Computed values

Within DFT (r2SCAN), CuIrSrZn (R3m, no. 160) (uniaxial strain ε = -0.5% along [1-100]) is found to have a lattice parameter a of 4.307 angstrom, a c-axis length of 15.76 angstrom, a mass density of 8.013 g/cm^3, a mean distance to the closest neighbouring atom of 2.601 angstrom, a smallest first-neighbour distance of strontium of 2.900 angstrom and a maximum first-shell Sr–neighbour separation r_max of 3.747 angstrom.
Within DFT (LDA), Ag3Na3Sb2 (R-3m, no. 166) (remark: doubtful: the gap is so narrow that the bands may be inverted) is found to have a directional harmonic mean hole mass ⟨1/mh*⟩⁻¹ of 0.247 m_0.
As2GeO8Sr (C2/m, no. 12) (fixed SrGeP2O8 cell) was studied in DFT (r2SCAN), where its low-frequency dielectric constant equals 12.8.
Mo4AuC2As (P-6m2) (on the lattice of Ta4AuC2As) was studied in DFT (LDA), where its theoretical electronic band gap equals 0.00 eV.
AgInSnSe4 (I-4) was studied in hybrid DFT (HSE06), where its E_form equals -0.49 eV/atom.
MgPb2Zn2S5 (R3m) was studied in PET-OMat-S (machine-learned potential), where its frequency of the lowest Γ-point optical mode (negative values denote imaginary frequencies) equals -32.06 cm^-1.
ordered BiTe0.5S0.5 (R3m, no. 160) was studied in PET-OMat-S (machine-learned potential) (remark: without LO-TO splitting), where its maximum zone-center phonon frequency (no LO-TO splitting) equals 149 cm^-1.
MoO6Ra2Y (Fm-3m, no. 225) was studied in PET-MAD-S 1.6 (machine-learned potential) (remark: without LO-TO splitting), where its maximum zone-center phonon frequency (no LO-TO splitting) equals 657 cm^-1.
Within hybrid DFT (HSE06), ordered Ta0.25Nb0.75As0.5P0.5 (Cm, no. 8) ((001) in-plane biaxial strain of -2.4%) is found to have a theoretical electronic band gap of 0.00 eV.
CsCl-type LiPd was studied in SCAN, where its density of states within about 0.4 eV of the Fermi energy equals 0.328 states/eV per atom.
Within hybrid DFT (HSE06), Ba3OZn (Pm-3m, no. 221) is found to have a B0 of 30 GPa.
Within HSEsol, AuCuIn4 (P4/mmm, no. 123) is found to have a theoretical electronic band gap of 0.00 eV.
Within MACE-MPA-0 (machine-learned potential), MgHfZnGa (Pmmm) (+2.25% biaxial strain in the (010) plane) is found to have a strain energy per atom of 7.055 meV per atom and a mean in-plane normal stress in the tension-positive convention of 2.681 GPa.
Within HSE06+BSE, AlB3N4 (Cm, no. 8) (+1.6% strain along [100], no Poisson relaxation) is found to have a binding energy of the lowest Q = 0 exciton of 0.397 eV, an energy of the first bright exciton of 4.018 eV and a RI at 589 nm (incl. excitons) of 2.270.
Within PBEsol+D3, ordered AlTe0.5Se0.5 (R3m, no. 160) is found to have a volume of 27.4 A^3/atom.
antiperovskite AlLa3N (Pm-3m, no. 221) was studied in DFT (r2SCAN), where its density of states within about 0.4 eV of the Fermi energy equals 0.494 states/eV per atom, its Voigt–Reuss–Hill shear modulus equals 45.90 GPa, its Young's modulus E in the Hill approximation equals 112.8 GPa, its elastic constant C11 equals 137.8 GPa, its elastic constant C12 equals 35.13 GPa and its elastic constant C44 equals 42.61 GPa.
Within DFT (PBEsol), BrF2Na (P63/mmc, no. 194) is found to have a low-frequency dielectric constant of 6.5.
Within DFT (PBEsol), TaNb5N6 (P-62m) is found to have a volume of 10.4 A^3/atom.
KTlH2F4 (I422) was studied in DFT (PBEsol), where its frequency of the lowest Γ-point optical mode (negative values denote imaginary frequencies) equals 65.39 cm^-1.
Within DFT (r2SCAN), AlGaSSe2 (Cc, no. 9) is found to have an E_form of -0.92 eV/atom.
AgAlTa2 (I4/mmm, no. 139) was studied in EAM (force field) (remark: doubtful: it relaxed to a cell whose proportions differ from the given one's by over 8%; without LO-TO splitting), where its maximum zone-center phonon frequency (no LO-TO splitting) equals 274 cm^-1.
LiNa2S4Ta (P-42m, no. 111) (uniaxial strain ε = +2% along [100]) was studied in hybrid DFT (HSE06), where its frequency of the lowest Γ-point optical mode (negative values denote imaginary frequencies) equals 50.33 cm^-1.
Within r²SCAN+rVV10, GaNi8 (I4/mmm, no. 139) is found to have a volume of 10.6 A^3/atom.
InY4Zn2Al (R-3m) was studied in SG4, where its E_form equals -0.43 eV/atom.
CaGe (Cmcm, no. 63) ((001) in-plane biaxial strain of -1.5%) was studied in DFT (r2SCAN) (remark: without LO-TO splitting), where its maximum zone-center phonon frequency (no LO-TO splitting) equals 233 cm^-1.
Nb2WZn (P4/mmm, no. 123) was studied in hybrid DFT (HSE06), where its B0 equals 191 GPa.
Within hybrid DFT (HSE06), Hf2MoNb3 (Cmmm, no. 65) is found to have an E_form of 0.04 eV/atom.
AlAu3Zn2 (Cmmm, no. 65) was studied in DFT (r2SCAN), where its maximum first-shell Au–neighbour separation r_max equals 3.265 angstrom.
GaMnRh2 (Fm-3m, no. 225) (uniaxial strain ε = +1.5% along [001]) was studied in DFT (PBEsol), where its volume equals 13.3 A^3/atom.
CaTa2O6 (P4/mmm) was studied in DFT (PBEsol), where its E_form equals -3.03 eV/atom.
Within DFT (PBEsol), Al2NP (P3m1, no. 156) is found to have a frequency of the lowest Γ-point optical mode (negative values denote imaginary frequencies) of 74.62 cm^-1.
AuCsMgSe2 (Cmme, no. 67) was studied in r²SCAN+SOC (remark: doubtful), where its directional harmonic mean hole mass ⟨1/mh*⟩⁻¹ equals 0.598 m_0.